DFT results

crystal & space group & method & net spin moment [μB per atom] \\
\hline
Na2HgSiO4 & Pc, No. 7 & HSEsol & 0.00 \\
AgScZrTiTe6 & P312, No. 149 & DFT-r2SCAN & 0.00 \\
Bi2SiO4 & Ccce, No. 68 & r2SCAN+rVV10 & 0.00 \\
Ag14In7Ga6SbO28 & P-3 & r2SCANh & 0.00 \\
RbAlGeO4 & P31c & DFT-r2SCAN & 0.00 \\
tetragonal lanthanum orthovanadate & I41/amd, No. 141 & r2SCAN+U & 0.00 \\
Lu2O2(CO3) & Cmcm & DFT-r2SCAN & 0.00 \\
Cs20Li2Ag8BiTa9Te40 & F222, No. 22 & r2SCAN+rVV10 & 0.00 \\